First-principles data

the (11-20) rhombohedral ordered Mg<sub>0.5</sub>Cd<sub>0.5</sub>Se surface (R-3m, no. 166) (thickness t = 7.9 Å) was studied in HSEsol, where its theoretical band gap equals 1.4 eV. Within r2SCAN, substitutional cobalt on the hafnium site in OII-hafnium oxide (12.5% Co doping) (remark: doubtful) is found to have a net spin magnetisation per cell of 5 Bohr magnetons. A two-dimensional (2D) nanosheet of triclinic Te<sub>2</sub>As<sub>2</sub>S (P-1, no. 2) (layer count 1) was studied in r2SCAN+D3(BJ), where its mean NN distance equals 2.427 Å, its distance between the outermost atomic planes equals 5.747 Å, its a-axis length equals 5.892 Å and its unit-cell edge length b equals 6.738 Å. Within r2SCAN, a neutral scandium-on-gallium antisite in rhombohedral Sc<sub>4</sub>Ru<sub>2</sub>GaSn (R-3m, no. 166) (32-atom simulation cell) is found to have an average DOS within approximately ±0.4 eV of the Fermi level of 0.591 states/eV per atom. Substitutional phosphorus on the nitrogen site (site 2 of 8) in trigonal In<sub>3</sub>GaAl<sub>4</sub>N<sub>8</sub> (P3m1, no. 156) (1 in every 32 substituted) was studied in r2SCAN, where its substitution energy E<sub>sub</sub> equals 1.3 eV. monoclinic ordered Ta<sub>0.875</sub>Nb<sub>0.125</sub>C (P2/m, no. 10) was studied in PBEsol, where its average DOS within approximately ±0.4 eV of the Fermi level equals 0.314 states/eV per atom. The (11-20) surface of NaAg2TlSe2 (P-3m1) (8.9 Å film) was studied in WC, where its electron affinity equals 3.8 eV. Within optPBE-vdW, trigonal NbMo<sub>3</sub>Fe<sub>8</sub> (P3m1, no. 156) (remark: doubtful) is found to have an average DOS within approximately ±0.4 eV of the Fermi level of 1.284 states/eV per atom, a spin polarization P close to the Fermi level of 7.44 % and a highest spin magnetic moment among all atomic sites of 0.968 Bohr magnetons. Within MACE-MPA-0 (machine-learned potential), orthorhombic Pt<sub>6</sub>Cu<sub>5</sub>Al (Cmmm, no. 65) is found to have an average volume per atom of 14 Å³/atom. Within HSE06, the (010) orthorhombic CsRbPdSe<sub>2</sub> surface (Imm2, no. 44) (thickness t = 19.0 Å) is found to have a theoretical band gap of 1.2 eV. Within HSE06, substitutional arsenic on the tellurium site (site 2 of 2) in triclinic Ge<sub>7</sub>S<sub>3</sub>Se<sub>2</sub>Te<sub>2</sub> (P1, no. 1) (1 in every 4 substituted) (remark: doubtful: it relaxed to a cell whose proportions differ from the given one's by over 8%) is found to have a theoretical energy separation between the highest filled and lowest empty states of 0.000 eV. Within WC, Heusler Mn<sub>2</sub>VAl (remark: doubtful) is found to have an average DOS within approximately ±0.4 eV of the Fermi level of 0.691 states/eV per atom, a spin polarization P close to the Fermi level of -76.15 % and a highest spin magnetic moment among all atomic sites of 1.312 Bohr magnetons. As measured, it has an ordered moment of 1.5 μB (L21, for Mn, 298 K, neutron powder diffraction). A neutral Rb-on-Cs antisite in CsRbH2 (P4/mmm) (32-atom cell, from the pure elements) was studied in r2SCAN, where its formation enthalpy equals 0.1 eV. Within PBEsol, Sr2Rh3Sb4 (Fmmm) is found to have an average volume per atom of 23 Å³/atom. rhombohedral silver indium selenide (R-3m, no. 166) was studied in PBEsol, where its formation energy from the elements equals -0.3 eV per atom. Experiment gives AgInSe2 (I-42d) a formation enthalpy of -241.8 kJ/mol. Rb2TeO2F4 (I4/m) was studied in HISS+SOC, where its theoretical E<sub>g</sub>^dir equals 6.433 eV. Within v2-sregTM, the (100) surface of Ru2CuAl3 (P4/nmm) (10.6 Å film) is found to have a work function of 4.9 eV. The (110) surface of NiAu3 (P4/mmm) (6.1 Å film) was studied in HSE03 (remark: doubtful), where its average DOS within approximately ±0.2 eV of the Fermi level equals 0.457 states/eV per atom. Within r2SCAN+SOC, the (100) surface of Sc2Pt2Ga (Immm) (4.2 Å film) is found to have an average DOS within approximately ±0.2 eV of the Fermi level of 0.713 states/eV per atom. the (110) cubic Ti<sub>2</sub>WAl surface (Fm-3m, no. 225) (thickness t = 8.9 Å) was studied in r2SCAN (remark: doubtful: the average over energy may be far from the value at the Fermi level itself, and can even change the other way), where its average DOS within approximately ±0.2 eV of the Fermi level equals 0.959 states/eV per atom. Substitutional arsenic on the tellurium site (site 2 of 2) in triclinic Ge<sub>6</sub>SSe<sub>3</sub>Te<sub>2</sub> (P1, no. 1) (1 in every 8 substituted) was studied in HSE06 (remark: doubtful: the cell isn't fully relaxed), where its substitution energy E<sub>sub</sub> equals 0.5 eV. tetragonal ReGaSi (P4/nmm, no. 129) was studied in HSEsol, where its theoretical band gap equals 0.8 eV. Within HISS, Fe2Zr3Si4 (C2/m) is found to have an average DOS within approximately ±0.2 eV of the Fermi level of 0.227 states/eV per atom. The neutral germanium vacancy (10-fold site) in hexagonal LaNi<sub>6</sub>Ge<sub>4</sub> (P-6m2, no. 187) (33-atom supercell, referenced to the pure elements) was studied in PBEsol, where its formation enthalpy equals 2.4 eV. Within PBEsol+D3(BJ), the (11-20) surface of Sr2AsCl (R-3m) (11.1 Å film) (remark: doubtful: it includes the strain energy of another functional's geometry) is found to have a surface energy per unit area of 0.9 J/m2. orthorhombic Sn<sub>4</sub>OF<sub>6</sub> (P2<sub>1</sub>2<sub>1</sub>2<sub>1</sub>, no. 19) was studied in PBEsol, where its theoretical E<sub>g</sub>^dir equals 3.317 eV. Substitutional chromium on the cobalt site in L21 Co<sub>2</sub>MnGa (1 in every 16 substituted) was studied in r2SCAN (remark: doubtful), where its substitution energy E<sub>sub</sub> equals 0.0 eV. A neutral silver-on-chlorine antisite in tetragonal Cs<sub>2</sub>AgPbCl<sub>6</sub> (I4/m, no. 87) (40-atom supercell, referenced to the pure elements) was studied in optB88-vdW (remark: doubtful: it includes the strain energy of another functional's geometry), where its formation enthalpy equals 1.6 eV. Within LDA, the (100) tetragonal SrRh<sub>2</sub>Al<sub>2</sub> surface (P4/nmm, no. 129) (thickness t = 8.6 Å) is found to have a work function of 3.5 eV. Within PBEsol, the (100) orthorhombic ScHfAg surface (Pnma, no. 62) (thickness t = 9.5 Å) is found to have a work function of 3.5 eV. The (110) surface of Pt4Ni (I4/m) (8.6 Å film) was studied in BEEF-vdW, where its average DOS within approximately ±0.2 eV of the Fermi level equals 1.776 states/eV per atom, its spin polarization P close to the Fermi level equals -19.55 % and its highest spin magnetic moment among all atomic sites equals 0.723 Bohr magnetons. Within PBEsol, the (100) monoclinic SrGeV<sub>2</sub>O<sub>8</sub> surface (C2/m, no. 12) (thickness t = 8.4 Å) is found to have an ionization potential (IP) of 6.5 eV.